Computed values

Q: What does r2SCAN give for Y2HfP3 in I4/mmm?
A: The lightness in the CIE L*a*b* color space is 64, the colour parameter a* is 0.00, the CIE b* is -4 and the C* (CIELAB color) is 4.